{"formula": "methylated a-SiO2 (SiOCH model) with 2.8 Si-CH3 and 1.4 OH per nm²", "case": "reaction O-H* + Ru(dmbd)(CO)3 → O-Ru(CO)3(dmbd·H)* (Ru(dmbd)(CO)3 = tricarbonyl(2,3-dimethylbutadiene)ruthenium) at a full inhibitor layer of (dimethylamino)trimethylsilane (bound by SiMe3(NMe2) + H* → SiC3H9* + C2H7N; 0.7 per nm²), 10 Pa gas pressure, 1.45 nm² cell", "xc": "transition-state theory on optB88-vdW//r²SCAN+rVV10", "remark": "not checked against measurements; an unconfirmed saddle; one patch of a glass that a learned potential made; the product can fall back, so it assumes a further step that takes 1 s; the slab may have a lower form; with estimated vibrations", "log10 of the net rate per site in s⁻¹ at 150 °C, ignoring competing reactions": -15.3, "log10 of the net rate per site in s⁻¹ at 250 °C, ignoring competing reactions": -15.2, "log10 of the net rate per site in s⁻¹ at 350 °C, ignoring competing reactions": -15.2}
{"formula": "amorphous Si3N4 with 4.3 NH2 and 4.3 NH per 100 Å² of surface", "case": "reaction RuO4 → RuO4* (in which the surface's Si-N bond parts) at a full inhibitor layer of butanoic acid (bound by nPrCOOH + NH2* → C4H7O2* + NH3; 4.3 per nm²), less one molecule per cell,, 10 Pa gas pressure, 1.16 nm² cell", "xc": "transition-state theory on r²SCAN+rVV10", "remark": "not checked against measurements; from a constrained structure, not a true saddle; its edge-sharing tetrahedra may be unusually reactive; one patch of a glass that a learned potential made; other bonds change too; the final products' energy is unknown; the slab has a lower form; with estimated vibrations", "log10 of the net rate per site in s⁻¹ at 150 °C, ignoring competing reactions": -48.2, "log10 of the net rate per site in s⁻¹ at 250 °C, ignoring competing reactions": -38.8, "log10 of the net rate per site in s⁻¹ at 350 °C, ignoring competing reactions": -32.4}
{"formula": "clean (110) facet of W", "case": "reaction HfCp(NMe2)3 → Hf(C5H5)(NMe2)2* + NMe2* (HfCp(NMe2)3 = (cyclopentadienyl)tris(dimethylamido)hafnium) at a full inhibitor layer of acetylacetone (enol) (bound by Hacac → C5H7O2* + ½ H2; 2.7 per nm²), 10 Pa gas pressure, 1.48 nm² cell", "xc": "transition-state theory on optB88-vdW//r²SCAN+rVV10", "remark": "not checked against measurements; from a constrained structure, not a true saddle; the final products' energy is unknown; with estimated vibrations", "log10 of the net rate per site in s⁻¹ at 150 °C, ignoring competing reactions": -67.9, "log10 of the net rate per site in s⁻¹ at 250 °C, ignoring competing reactions": -56.3, "log10 of the net rate per site in s⁻¹ at 350 °C, ignoring competing reactions": -48.4}
{"formula": "clean (0001) facet of Ru", "case": "reaction Ru(tmm)(CO)3 → Ru(tmm)(CO)2* + CO* (Ru(tmm)(CO)3 = tricarbonyl(trimethylenemethane)ruthenium) at a full inhibitor layer of pentanenitrile (bound by BuCN → C5H8N* + ½ H2; 2.5 per nm²), less one molecule per cell,, 10 Pa gas pressure, 1.57 nm² cell", "xc": "transition-state theory on optB88-vdW//r²SCAN+rVV10", "remark": "not checked against measurements; a higher saddle may lie on the way; an unconfirmed saddle; the inhibitors move aside, over an unknown barrier; the product can fall back, so it assumes a further step that takes 1 s; with estimated vibrations", "log10 of the net rate per site in s⁻¹ at 150 °C, ignoring competing reactions": -1.2, "log10 of the net rate per site in s⁻¹ at 250 °C, ignoring competing reactions": -0.9, "log10 of the net rate per site in s⁻¹ at 350 °C, ignoring competing reactions": -0.8}
{"formula": "a-HfO2 with a surface OH coverage of 6.7 per nm²", "case": "reaction [C5H7O2]* + Ru(tmm)(CO)3 → [C5H7O2]Ru(tmm)(CO)2* + CO (Ru(tmm)(CO)3 = tricarbonyl(trimethylenemethane)ruthenium) at a full inhibitor layer of acetylacetone (enol) (bound by Hacac + OH* → C5H7O2* + H2O; 3.3 per nm²), less one molecule per cell,, 10 Pa gas pressure, 1.19 nm² cell", "xc": "transition-state theory on ωB97M-V//r²SCAN+rVV10", "remark": "not checked against measurements; an unconfirmed saddle; one patch of a glass that a learned potential made; with estimated vibrations", "log10 of the net rate per site in s⁻¹ at 150 °C, ignoring competing reactions": -18.9, "log10 of the net rate per site in s⁻¹ at 250 °C, ignoring competing reactions": -15.4, "log10 of the net rate per site in s⁻¹ at 350 °C, ignoring competing reactions": -13.0}